Calculated properties

| crystal | space group | case | theory | result |
|---|---|---|---|---|
| La6CoRh2Au | R3, rhombohedral | Au-197 Mossbauer data | r2SCAN | quadrupolar splitting for Au -1.73 mm/s; principal component of the electric field gradient at the gold site -16.3 ×10²¹ V/m²; EFG asymmetry parameter η at the Au site 0.00 |
| Ca2YIrO6 | P21/c | 193Ir Mössbauer spectrum | r2SCAN | quadrupolar splitting for Ir 2.62 mm/s; principal component of the electric field gradient at the iridium site 16.5 ×10²¹ V/m²; EFG asymmetry parameter η at the Ir site 0.45 |
| NiRh2Pt5 | Fmmm | - | r²SCAN+SOC | orbital magnetic moment of nickel with spins along the b axis 0.020 μB; orbital magnetic moment of rhodium with spins along the b axis 0.062 μB; orbital moment of Ni for a-axis magnetisation 0.036 μB; orbital moment of Rh for a-axis magnetisation 0.031 μB |
| cubic RuSi(100) with a tetragonal NbAs(001) overlayer | - | - | r²SCAN+rVV10 | dipole-induced potential shift at the interface -0.26 eV |
| GeAsSe | C2/m | holes | HSE06+SOC | S (300 K, doping 1e+18 cm⁻³) 507 uV/K; S (300 K, doping 1e+19 cm⁻³) 310 uV/K; S (300 K, doping 1e+20 cm⁻³) 132 uV/K; S (300 K, doping 1e+21 cm⁻³) 39 uV/K |
| CsPa2S5 | Immm, orthorhombic | - | HSE06 | maximum magnitude of the atomic-sphere moment μ(Pa) 0.92 μB |
| Ir2CuB | Cmcm, orthorhombic | - | r2SCAN | principal component of the electric field gradient at the boron site -0.25 ×10²¹ V/m²; EFG asymmetry parameter η at the B site 0.06; B NQCC (absolute value) 0.243 MHz; highest-frequency B NQR line 0.122 MHz |
| MnTiVSe4 | Cm, monoclinic | - | r2SCAN | u_rms(Mn) along a at 298 K 0.100 Å; r.m.s. amplitude of vibration of manganese parallel to the b axis at 298 K 0.113 Å; r.m.s. amplitude of thermal vibration of Mn along the c-axis at T = 298 K 0.110 Å; u_rms(Ti) along a at 298 K 0.088 Å; r.m.s. amplitude of vibration of titanium parallel to the b axis at 298 K 0.089 Å; r.m.s. amplitude of thermal vibration of Ti along the c-axis at T = 298 K 0.085 Å |
| Zr4Co3Rh | R-3m, rhombohedral | - | r²SCAN+SOC | rhodium orbital moment m_orb for S ∥ c 0.021 μB; orbital moment of Rh for a-axis magnetisation 0.020 μB |
| Ba4Se3 | R-3m, rhombohedral | - | r²SCAN+rVV10 | plasma energy ħω_p 1.22 eV; rms band velocity at the Fermi level 3.08 ×10⁵ m/s; ρ0λ product 104 ×10⁻¹⁶ Ω m²; smallest principal plasma frequency 0.29 eV; Drude plasma energy (maximum over directions) 1.48 eV; product of resistivity and electron mean free path along the most favourable axis 71.0 ×10⁻¹⁶ Ω m² |
| Pd(BF4)F | P4/n, tetragonal | at 300 K | r2SCAN | heat-carrier mean free path (median) 9.6 nm; median relaxation time τ of the heat carriers 3.6 ps |
| PtCu2Au | Cmmm, orthorhombic | - | r2SCAN | principal component of the electric field gradient at the platinum site 10.0 ×10²¹ V/m²; EFG asymmetry parameter η at the Pt site 0.63 |